Simulation summary

Calculations on Cs3NaTe2 (Ibam) with r2SCAN+rVV10 yield a heat of formation of -1.20 eV atom⁻¹.

With DFT-r2SCAN, we obtain for Ca3Ga2Si4 (C2/m, monoclinic) a principal component of the electric field gradient at the gallium site of 1.06 ×10²¹ V/m², a gallium electric field gradient (EFG) asymmetry parameter of 0.26, a modulus of the gallium nuclear quadrupole coupling e²Qq/h of 4.37 MHz and a highest nuclear quadrupole resonance frequency of gallium of 2.21 MHz.